* Fe2SeTe (Pmmn), (100) surface, 7.8 Å slab: DFT (LDA) electronic density of states near the Fermi level (within about 0.2 eV) 1.068 states/eV per atom, spin polarization P close to the Fermi level -36.30 %, largest local spin magnetic moment μ_spin 1.061 μB
* PtGeO3 (Cc), (010) surface, 17.6 Å slab: MACE-MPA-0 (machine-learned potential) surface formation energy 1.08 J/m^2